Simulation summary

With DFT (PBE), we obtain for BiSb3Se3Te3 (P1) a lattice parameter along the a axis of 4.228 Å, a lattice parameter b of 7.293 Å and a length of lattice vector c of 10.85 Å.

With DFT (PBEsol), we obtain for Pt3Ag (Cmmm) (under +0.5% of biaxial strain in the (110) plane) a lattice parameter along the a axis of 5.544 Å, a lattice parameter b of 5.599 Å and a length of lattice vector c of 3.959 Å.

Calculations on La2O3 (C2/m) (under -2.4% of biaxial strain in the (10-10) plane) with DFT-LDA yield a lattice parameter along the a axis of 6.915 Å, a lattice parameter b of 3.792 Å and a length of lattice vector c of 5.805 Å.

Calculations on InGa2Al3As6 (P1) with DFT (PBE) yield a lattice parameter along the a axis of 4.112 Å, a lattice parameter b of 7.117 Å and a length of lattice vector c of 10.87 Å.

With DFT (PBEsol), we obtain for Cu2 Mg1 (R-3m, No. 166) (under -1.5% of biaxial strain in the (111) plane) a lattice parameter along the a axis of 4.835 Å and a length of lattice vector c of 12.17 Å.

Calculations on Ga incorporated on the Si sublattice in Co2 Cr1 Si1 (Fm-3m, No. 225) (1 in 8) with DFT (PBE) yield a lattice parameter along the a axis of 5.645 Å, an average bond length at the dopant site (8 nearest neighbors) of 2.498 Å and a relative variation of the volume per atom of 0.564 %.

With DFT (PBEsol), we obtain for Al incorporated on the Zn sublattice (site 4 of 4) in ordered Mg0.125Cd0.125Zn0.75O (Cm, No. 8) (16.7% Al) a lattice parameter along the a axis of 10.62 Å, a lattice parameter b of 6.514 Å, a length of lattice vector c of 7.732 Å, an average bond length at the dopant site (4 nearest neighbors) of 1.819 Å and a relative variation of the volume per atom of -0.353 %.

Calculations on Cd1 O4 Sc2 (Fd-3m, No. 227) with r2SCAN meta-GGA yield a lattice parameter along the a axis of 9.029 Å.

Calculations on zincblende gallium mononitride (F-43m, No. 216) with DFT (PBE) yield a lattice parameter along the a axis of 4.548 Å, a density of 5.910 g cm⁻³, an avg. NN distance rNN of 1.970 Å and an average distance from Ga to its 4 nearest neighbors of 1.970 Å. When GaN (F-43m) is measured, a = 4.52 Å (β) and the density is 6.02 g/cm³ (zinc blende, 300 K, X-ray density).

With DFT (PBEsol), we obtain for SiGe (P1) a lattice parameter along the a axis of 3.932 Å, a lattice parameter b of 5.554 Å and a length of lattice vector c of 10.39 Å.

Calculations on Fe3 Ni2 (C2/m, No. 12) with DFT (PBE) yield a lattice parameter along the a axis of 11.70 Å, a lattice parameter b of 4.024 Å, a length of lattice vector c of 2.467 Å, a density of 8.239 g cm⁻³, an avg. NN distance rNN of 2.437 Å and a cell angle beta (conventional cell) of 98.61 degrees.

With DFT-LDA, we obtain for MoSi2-type Hf2Cu (I4/mmm) a lattice parameter along the a axis of 3.111 Å, a length of lattice vector c of 10.86 Å, a density of 13.29 g cm⁻³, an avg. NN distance rNN of 2.772 Å and a shortest interatomic distance of 2.772 Å. In experiments on it, a = 3.164, c = 11.153 Å (C11b).

With r2SCAN meta-GGA, we obtain for SrH2 (Fm-3m) a lattice parameter along the a axis of 5.846 Å, a density of 2.981 g cm⁻³, an avg. NN distance rNN of 2.531 Å and a shortest interatomic distance of 2.531 Å. In experiments on SrH2 (orthorhombic, Pnma), the density is 3.269 g/cm³.

Calculations on Hg substituting for In in Sc3InN4 (Cmmm) (1 in 4) with DFT-LDA yield a lattice parameter along the a axis of 6.296 Å, a lattice parameter b of 9.001 Å, a length of lattice vector c of 3.183 Å, an average bond length at the dopant site (6 nearest neighbors) of 2.366 Å and a relative variation of the volume per atom of 0.670 %.

Calculations on ordered GaTe0.25Se0.625S0.125 (Pm, No. 6) with PBE+D3(BJ) yield a lattice parameter along the a axis of 6.626 Å, a lattice parameter b of 3.840 Å and a length of lattice vector c of 16.20 Å.

Calculations on In incorporated on the Si sublattice (next to 3 Li and 4 Si) in Li2 Si3 Zn1 (Cm, No. 8) (1 in 12) with DFT (PBE) yield a lattice parameter along the a axis of 7.111 Å, a lattice parameter b of 4.103 Å, a length of lattice vector c of 6.665 Å, an average bond length at the dopant site (7 nearest neighbors) of 2.728 Å and a relative variation of the volume per atom of 3.494 %.